- the reaction ZrCpCl2* → ZrCpCl* + Cl* on Si-terminated ZrSi2(021) (axes c < a < b): optB88-vdW//rev-vdW-DF2 (remark: the same calculation in rev-vdW-DF2 missed its lab check) intrinsic activation energy of the surface step, from the adsorbed reactant 0.81 eV
- amorphous InGaZnO₄ generated with a cooling rate of 270 K/ps, Ga atom (neighbours O at 1.81, 1.87, 1.89 and 1.90 Å; nearest metal Ga at 2.97 Å; 2.11 Å from the defect) at an O vacancy (charge +2; the missing O was bonded to 2 In and 1 Ga; nearest metals Ga at 2.1 Å, In at 2.4 Å, In at 2.8 Å, Ga at 3.5 Å and In at 3.8 Å): r2SCAN (remark: such values missed their lab check; a learned potential made the glass; includes a lasting rearrangement of the glass) nuclear quadrupole coupling constant C_Q of ⁷¹Ga 36.6 MHz, quadrupolar asymmetry 0.38
- bixbyite In₂O₃, copper-on-indium substitution (Cu_{In}), charge -1, spin 1/2, on the In site with 6 O at a mean 2.19 Å, about C2 symmetry, nucleus: Cu with 4 O at 1.99 to 2.17 Å, part of the defect and with the most spin: HSE06 ∫(ρ↑ − ρ↓) dV over the atom's Voronoi cell 0.762 electrons, s-orbital spin population in the atom's PAW sphere 0.005 electrons, site-projected net spin of p character (PAW sphere) -0.002 electrons, d-orbital spin population in the atom's PAW sphere 0.770 electrons
- second TS of hydrolytic Si–O bond scission by H2O in aqueous Si(OH)₃-OSiH₃ (a molecular model of SiO₂), 1 further explicit water, in pure water, associative path; at this point: Si-O breaks and 2 H transfers: B3LYP-D4/C-PCM Si–O(leaving group) distance 1.816 Å, unsigned wavenumber of the imaginary mode 265 cm^-1
- amorphous multicomponent oxide with In, Ga and Zn cations in a mole ratio of 1:4:1, O atom (bonded to 1 In and 2 Ga; 3.56 Å from the defect) at interstitial H (charge -1; as H on metal; nearest metals Ga at 1.6 Å, Ga at 2.9 Å, Ga at 3.1 Å, In at 3.2 Å and In at 3.2 Å): HSE06 on r2SCAN geometries (remark: such values missed their lab check; a learned potential made the glass; usually not the lowest form at this charge; includes a lasting rearrangement of the glass) ¹⁷O quadrupolar coupling constant C_Q 4.60 MHz
- wurtzite ZnO [P63mc], Pt on Zn's site, charge +1, spin 1/2, about Cs symmetry, nucleus: O with 3 Zn at 1.93 to 2.03 Å and 1 Pt at 2.03 Å, 2.03 Å from the atom with the most spin, mean of 2 alike: r2SCAN on HSE06 geometries nuclear quadrupole coupling constant of ¹⁷O -3.85 MHz, ∫(ρ↑ − ρ↓) dV over the atom's Voronoi cell 0.047 electrons
- polar dissociation of an isolated Rh(SiH₃)(CO)₄ molecule to Rh(SiH₃)(CO)₃⁻ and CO⁺ by electron impact: B2GP-PLYP-D3(BJ)//ωB97X-D3(BJ) (remark: not checked against measurements) thermochemical reaction threshold ΔE(0 K) 13.22 eV
- gas-phase reaction Ti(NMe2)4(NH3) → Ti(NMe2)4 + NH3: r2SCAN-D4//PBE0-D3(BJ) (remark: not checked against measurements; a ligand is only loosely held) bond strength as the dissociation enthalpy at T = 298 K 13.7 kJ/mol
- interstitial-type H defect near the boundary of non-crystalline ZrO₂ on non-crystalline Al₂O₃, z = 2.7 Å into a-Al₂O₃ (z = 0 at interface 1), nearest bonded atoms 1 O at q = +1 and 1 Al at q = -1: HSE06 (remark: one site in one model; one charge is only metastable; this method missed its lab check) +1/0 trap level above the valence band edge of amorphous ZrO₂ 5.88 eV, CTL (+1/0) depth below the a-ZrO₂ CBM -0.82 eV, +1/0 trap level above the valence band edge of amorphous Al₂O₃ 5.84 eV, CTL (+1/0) depth below the a-Al₂O₃ CBM -0.40 eV
- Fd-3m Ge_(1−x)B_x with x = 0.463% (2.0×10²⁰ substitutional B atoms per cm³), neutral dopants in a periodic supercell, undoped r2SCAN lattice parameters, without SOC, CBM taken at L: r2SCAN (remark: not checked against measurements) free holes per dopant 1
- non-crystalline SiO₂ carrying 4.1 OH per nm² of surface, surface O atom (bonded to H and Si, and to Ta of the adsorbate; donating an H bond to O; 0.1 Å below the adsorbate-free surface's top heavy atom) beside intact adsorbed TaF5, 0.69 nm⁻² coverage: PBEsol ΔSCF on r2SCAN+rVV10 geometries (remark: its lab check passed, but had no case like this; one small patch, and a learned potential made the glass; the surface is metastable, as it has a lower form) O 1s binding energy (referenced to the vacuum level of the adsorbate-free surface, calibrated to one measured line) 539.12 eV, binding energy offset of the oxygen 1s photoemission peak from the substrate's own peak 0.96 eV
- amorphous multicomponent oxide with In, Ga and Zn cations in a mole ratio of 1:1:4, O atom (bonded to 4 Zn; 3.35 Å from the defect) at an O vacancy holding two H (charge 0; as two H on metals; the missing O was bonded to 1 Ga and 2 Zn; nearest metals Zn at 1.8 Å, Zn at 1.9 Å, Ga at 2.4 Å, Zn at 3.3 Å and Ga at 3.3 Å): r2SCAN (remark: not checked against measurements; a learned potential made the glass; with the core hole its sign may differ) O 1s BE shift (initial state only) vs. mean O BE of the defect-free film -0.14 eV, initial-state contribution to the O 1s binding energy shift, referenced to the same atom with no defect present 0.21 eV
- the gas-phase ion-pair formation e⁻ + MoO2Cl(OEt) → MoO2(OEt)⁺ + Cl⁻ + e⁻: B2GP-PLYP-D3(BJ)//ωB97X-D3(BJ) (remark: not checked against measurements) thermochemical reaction threshold ΔE(0 K) 9.12 eV
- hydroxylated monoclinic HfO₂(1̄11) with 2.3 terminal OH, 2.3 bridging OH and 2.3 H₂O per nm², with W(CO)₆ adsorbed, associative (non-dissociative) adsorption at 0.76 nm⁻²: HSE06-D3//r2SCAN+rVV10 (remark: not checked against measurements) binding energy to the surface (negative if bound) -0.79 eV
- α-Al₂O₃, hydrogen interstitial (Hᵢ), charge 0, spin 1/2, about S6 symmetry, nucleus: O with 4 Al at 1.86 to 1.98 Å and 1 H at 2.03 Å, 2.03 Å from the atom with the most spin, mean of 6 alike: r2SCAN on HSE06 geometries (remark: this charge is never the stable one) nuclear quadrupole coupling constant of ¹⁷O 2.16 MHz, ∫(ρ↑ − ρ↓) dV over the atom's Voronoi cell 0.052 electrons
- amorphous In-Ga-Zn oxide (In:Ga:Zn = 1:3:6), Ga atom (bonded to 4 O at 1.79 to 1.91 Å), defect-free, quenched sample 4: r2SCAN (remark: such values missed their lab check; a learned potential made the glass) nuclear quadrupole coupling constant C_Q of ⁷¹Ga -18.1 MHz, quadrupolar asymmetry 0.21
- SnF4(001), reaction Sn(PMe3)2* + 4 F* → Sn vacancy + SnF4(PMe3)2(g) at a top Sn atom (originally bonded to 6 F), 1.65 nm² cell: r2SCAN+rVV10 (remark: not checked against measurements; a state may be metastable) energy required for desorption of the etch product 4.11 eV
- gaseous ScBr2(NH2), name: amidodibromoscandium: ωB97M-V//ωB97X-D3(BJ) N 2p weight in the hole orbital created by vertical ionization 86 %, Sc 3d weight in the hole orbital created by vertical ionization 11 %, r_rms (ionized orbital, vertical ionization) 1.2 Å
- PtAg3 [Pm-3m], r2SCAN structure: PBEsol mean Fermi velocity vF 9.86 ×10⁵ m/s
- Au₂InGa₂ [P6₃/mmc], r2SCAN-relaxed structure: PBEsol + Boltzmann transport with a constant relaxation time (remark: the same calculation in r2SCAN missed its lab check on Hall coefficients for a constant mean free path) ordinary Hall coefficient R0 at 295 K in a weak field parallel to a (negative for electron-like carriers) 0.005 ×10⁻¹⁰ m³/C, ordinary weak-field Hall coefficient at 295 K with the field along the c axis (negative for electron-like carriers) 1.70 ×10⁻¹⁰ m³/C, orientationally averaged weak-field ordinary Hall coefficient at 295 K 0.569 ×10⁻¹⁰ m³/C
- Al₃Sc(111) (Al/Sc-terminated) with an acac adlayer, 2.03 nm² cell, acac: acetylacetonate: optB88-vdW//rev-vdW-DF2 (remark: not checked against measurements; the surface itself rearranges; at best metastable in rev-vdW-DF2; may be far too high, as forms that rebuild the surface were set aside) adlayer energy of formation normalized per adsorbate, 4.4 adsorbates per nm², reference gases CH₄, H₂O and H₂ 3.86 eV
- Ge-Ge bond oxidation by aqueous H₂O₂ in wet etching of germanium (modeled as a GeH₂(OH)-GeH₃ cluster), stepwise oxidation mechanism, 3 additional explicit waters, etchant concentration 1 mol/L: ωB97M-V/C-PCM//B3LYP-D4 (remark: this method missed its lab check) ΔG(separated reactants → reactant complex) at 25 °C 22.0 kJ/mol, relative Gibbs energy of the intermediate adduct (25 °C, separated reactants taken as zero) 102.8 kJ/mol, Gibbs free energy change from the free reactants to the second transition state (Ge–O bond forms as the Ge–Ge and O–O bonds break) at 25 °C 151.5 kJ/mol, Gibbs free energy change from the separated reactants to the product complex at 25 °C -353.6 kJ/mol
- wurtzite ZnO with Mg on 4.17% of the cation sites, stress-free, one quasi-random Zn46Mg2O48 cell: HSE06 on r2SCAN+rVV10 geometries (remark: this method missed its lab check) computed electronic band gap (counting any defect levels) 2.66 eV
- HF/Mo(111): detailed balance with unit sticking on RPBE//rev-vdW-DF2 (remark: the same calculation in rev-vdW-DF2 missed its lab check on binding energies) log10 of the rate constant for desorption in s⁻¹ at 200 °C 11.9, log10 of the rate constant for desorption in s⁻¹ at 300 °C 12.3, log10 of the rate constant for desorption in s⁻¹ at 400 °C 12.6
- cation-codoped polar orthorhombic HfO₂ containing Al (6.25% of cation sites) and Ta (6.25% of cation sites), (001) thin film under -2% biaxial strain, one quasirandom Hf₂₈Al₂Ta₂O₆₄ supercell: PBEsol (remark: not checked against measurements) lattice parameter a 5.125 Å, b-axis lattice constant 4.881 Å, c lattice parameter 5.086 Å
- C [Fd-3m], Zn on C's site: HSE06 emission linewidth at room temperature for hole capture by the -2 charge state 0.30 eV
- gaseous Ga(SH)3: PBE0-D3(BJ) permanent electric dipole moment 0.01 D, energy of the highest occupied molecular orbital -7.72 eV, computed HOMO-LUMO separation 6.54 eV, ZPVE 74.5 kJ/mol, standard molar entropy at 298 K 362 J/(mol K), harmonic wavenumber of the strongest infrared band 432 cm^-1
- aqueous cleavage of the Sb-O bond of Sb(OH)2-OSb(OH)2 (a cluster model of the native oxide of a III-V compound of Sb) by acid hydrolysis with H3O⁺, 3 additional explicit water molecules, 1 M etchant, associative mechanism: ωB97M-V/C-PCM//B3LYP-D4 (remark: this method missed its lab check; the change with temperature is unreliable; probably too high, as the hydronium must stay beside the bond) log10(k_Eyring/s⁻¹) per bond at 80 °C with 1 mol/L etchant 6.1, log10(k_Eyring/s⁻¹) per bond at 160 °C with 1 mol/L etchant 5.4
- hydroxylated m-ZrO₂(1̄11) with 4.5 × 10¹⁴ bridging OH/cm², reaction [C4H10O3P]H* + MoO2Cl2 → [C4H10O3P]MoO2Cl* + HCl at a full inhibitor layer of butylphosphonic acid (bound by BuPO3H2 + OH* → PC4H10O3* + H2O; 4.5 per nm²), supercell area 1.33 nm², p_gas = 10 Pa: transition-state theory on HSE06-D3(BJ)//r2SCAN+rVV10 (remark: not checked against measurements; an unconfirmed saddle; the reference layer relaxed to a lower form; with estimated vibrations) Ea(from adsorbed state, 400 °C) in the Arrhenius rate law 0.77 eV, log10 k_fwd (k_fwd in s⁻¹, adsorbed reactant) at 400 °C 6.7, log10 of the reactive sticking probability at 400 °C -6.3
- F solute at the (112̄1)[11̄00] STGB in hcp Ru, substitutional at Ru site, 1.19 solute atoms/nm²: PBEsol + Landauer transport (remark: the same calculation in r2SCAN missed its lab check on pure metals' clean boundaries) solute contribution to the specific grain boundary resistance 0.124 fΩ m², Sharvin-corrected specific resistance 0.522 fΩ m², R̄ 44.9 %, Landauer conductance per unit cross-sectional area 0.8597 ×10¹⁵ S/m²
- SiHCl/Ni(111): RPBE//rev-vdW-DF2 (remark: the same calculation in rev-vdW-DF2 missed its lab check; some starts fell apart, so it may be short-lived) formation energy taking SiH₄(g), HCl(g) and H₂(g) as reference states -1.29 eV
- dissociation of gaseous AuCl(N₂) into AuCl and N₂: r2SCAN-D4//ωB97X-D3(BJ) (remark: not checked against measurements) BDE at 0 K 1.48 eV